Calculated properties

CoIr3Sb4P4 in P1 | sX-LDA (remark: doubtful: it includes the strain energy of another functional's geometry) | E_mix (ref. IrSbP and CoSbP, both P21/c): 15.62 meV per atom
IrCo₃Sb₄P₄ in P1, triclinic | HSE | E_mix (ref. IrSbP and CoSbP, both P21/c): 16.78 meV per atom